## Sc2CrPt9 in P4/mmm, neutral B interstitial, 24-atom cell, from the pure elements
GGA-PBEsol results
formation enthalpy: -0.06 eV

## Mo5Pt4 in I4/mmm, tetragonal, neutral Mo vacancy (V_Mo) (next to 6 Mo and 6 Pt), 27-atom cell, Mo-rich growth conditions
r²SCAN results
formation enthalpy: 2.12 eV

## GeI2Sr4Te in P2/m, monoclinic, neutral Ge-on-I antisite defect (Ge_I) (site 1 of 2), supercell size: 32 atoms, reference: pure elements
GGA-PBEsol results
formation enthalpy: 3.25 eV

## ordered Ba0.5Sr0.25Ca0.25Se in P2/m, monoclinic, neutral Se vacancy (V_Se) (next to 3 Ba, 1 Ca and 2 Sr), supercell size: 32 atoms, reference: pure elements
r²SCAN results
formation enthalpy: 5.15 eV